DD-r²SCAN + one-dimensional multiphonon theory with HSE06 coupling run on monoclinic HfO2 (P2_1/c), vacancy-titanium pair (V_O–Ti_Hf), oxygen site having 3 hafnium neighbours, mean distance 2.08 Å, excess of spin-up over spin-down worth 1 μB at charge +1 and 2 μB at charge 0 (remark: a real capture probably passes through an excited state; such values missed their lab check badly, and real capture can be far faster) finished: direct multiphonon capture cross-section at 300 K (electron capture at charge +1) = 1.3e-15 cm²
BEEF-vdW on rev-vdW-DF2 geometries run on Ta(110) (clean surface), ordered monolayer of the carboxylic acid C7HF5O2 (R-COOH → RCOO* + ½ H2, R = pentafluorophenyl) (remark: not checked against measurements; a small difference, which magnifies errors; at one density or more, a carboxylate has bent over, and binds through its carbon too) finished: reaction energy per added molecule (on going from 3.26 to 3.72 per nm², negative if favourable) = -1.2 eV, reaction energy per added molecule (on going from 3.72 to 4.35 per nm², negative if favourable) = -1.4 eV
transition-state theory on r²SCAN+rVV10 run on hydroxylated α-cristobalite SiO2(101) (single silanols, 4.9 OH/nm²), reaction O-Si(OMe)3* + H2O → O-Si(OH)(OMe)2* + MeOH (co-reactant's ligand exchange; following O-H* + Si(OMe)4 → O-Si(OMe)3* + MeOH; the grafted Si is bonded to one O of the surface), in-plane supercell area of 1.63 nm² (remark: this method missed its lab check on barriers; a higher saddle may lie on the way) finished: log10 of the rate constant of crossing the barrier in s⁻¹ (from the adsorbed state, 300 °C) = 1.7, log10 of the rate constant of crossing the barrier in s⁻¹ (from the adsorbed state, 400 °C) = 3.0
DD-r²SCAN run on c-In2O3, vacancy-titanium pair (V_In–Ti_In), 6-fold O-coordinated In site (mean distance 2.18 Å) and 6-fold O-coordinated In site (mean distance 2.19 Å), total magnetic moment 2 μB for q = +2 and 1 μB for q = +1 (remark: the same atoms are lower as another defect; such values missed their lab check) finished: relaxation energy (charge +2, from the geometry of charge +1) = 1.04 eV, Huang Rhys factor (charge +2, from the geometry of charge +1) = 33, effective phonon energy (charge +2, along the +2/+1 configuration coordinate) = 28 meV, relaxation energy (charge +1, from the geometry of charge +2) = 1.17 eV, Huang Rhys factor (charge +1, from the geometry of charge +2) = 33, effective phonon energy (charge +1, along the +2/+1 configuration coordinate) = 31 meV
HSE06 on r²SCAN geometries run on amorphous In-Zn mixed oxide with a molar In-to-Zn ratio of 2:1, O atom (bonded to 4 In; 3.45 Å from the defect) at interstitial H (charge -1; as a hydroxyl; nearest metals In at 2.2 Å, In at 2.5 Å, Zn at 2.5 Å, In at 2.9 Å and Zn at 3.2 Å) (remark: such values missed their lab check; a learned potential made the glass; it may ionize in a larger cell; metals trap two of the electrons, and in HSE06 such forms are almost never as stable as charge +1) finished: quadrupole coupling C_Q of ¹⁷O = 2.57 MHz
RPBE on r²SCAN+rVV10 geometries run on a shorted capacitor of polar (Pca21) Hf0.5Zr0.5O2 (001) between N-ended TiN(111) electrodes, 8 cation planes thick, ordered alloy, rock-salt TiN strained to fit the film, abrupt single-domain model, polarization counted from cubic fluorite, with 1/2 O added for each outermost cation at its top interface, polarized away from the top interface (remark: the same calculation in HSE06 missed its lab check; an electrode reconstructed) finished: electron barrier (interface that the polarization points away from) = 2.87 eV, electron barrier (interface that the polarization points toward) = 4.07 eV, hole barrier (interface that the polarization points away from) = 1.32 eV, hole barrier (interface that the polarization points toward) = 0.13 eV
r²SCAN+rVV10 run on Ba:Hf0.5Zr0.5O2 in the antipolar Pbca phase, 3.12 cation% Ba, with compensating V_O on 1.56% of O sites, film constrained in plane to the (001) net of the polar phase, biaxially strained by -1%, own lowest-energy orientation, alloy modeled by one Zr16Hf15BaO63 SQS finished: effective coordination number of Ba = 7.2, mean bond length of Ba = 2.609 Å, effective coordination number of Hf = 6.7, mean bond length of Hf = 2.123 Å, effective coordination number of Zr = 6.7, mean bond length of Zr = 2.141 Å
hybrid DFT (HSE06) run on Si-I, manganese-gallium pair (Mn_i–Ga_Si), charge 0, spin 2, about Cs symmetry, nucleus: Si with 4 Si at 2.33 to 2.36 Å, 4.82 Å from the atom with the most spin, mean of 2 alike (remark: the isotropic part lacks core polarization) finished: principal ²⁹Si hyperfine value (smallest in size) = -3.88 MHz, principal ²⁹Si hyperfine value (middle in size) = -3.95 MHz, principal ²⁹Si hyperfine value (largest in size) = -6.39 MHz
HSE06 ΔSCF on r²SCAN geometries run on amorphous In-Ga-Zn oxide (In:Ga:Zn = 3:1:2), O atom (of those within 4 Å) whose 1s level changes most at interstitial H (charge -1) (remark: not checked against measurements; a learned potential made the glass; without the cell's charged background, about 0.2 eV higher per unit of positive charge; some sites aren't minima in HSE06; some sites include a lasting rearrangement of the glass; most sites probably have a lower form) finished: core-level O 1s binding-energy shift (relative to its element's mean in the defect-free film, mean over 28 sites) = -0.24 eV, core-level O 1s binding-energy shift (relative to its element's mean in the defect-free film, lowest of 28 sites) = -0.86 eV, core-level O 1s binding-energy shift (relative to its element's mean in the defect-free film, highest of 28 sites) = 0.32 eV
detailed balance with unit sticking on r²SCAN+rVV10//rev-vdW-DF2 run on Mo(PF3)6/Mo(110) (remark: the same calculation in rev-vdW-DF2 missed its lab check on binding energies) finished: log10 of the desorption rate constant in s⁻¹ (200 °C) = 11.4, log10 of the desorption rate constant in s⁻¹ (300 °C) = 12.4, log10 of the desorption rate constant in s⁻¹ (400 °C) = 13.1
G0W0 from r²SCAN + r²SCAN relaxation energies run on AlGa3P4 (P-43m), hydrogen interstitial defect (H_i), ordered alloy (remark: a lower state may be missing; not converged with the cell's size; not checked against measurements) finished: transition level above valence band (+1/-1) = 1.43 eV
DFT (r2SCAN) run on diamond-cubic Ge (Fd-3m), N on Ge's site next to interstitial O, at the measured lattice, charge +1, Cs symmetry, local vibrational mode: the 3rd highest of 5, shared by the defect's O and N finished: share of the mode's kinetic energy (on the defect's N) = 0.34, share of the mode's kinetic energy (on the defect's O) = 0.32, share of the mode's kinetic energy (on a Ge 1.75 Å from the defect's O) = 0.18, share of the mode's kinetic energy (on a Ge 1.81 Å from the defect's O) = 0.13, angle of the motion from a ⟨111⟩ direction (for the defect's N) = 27 degrees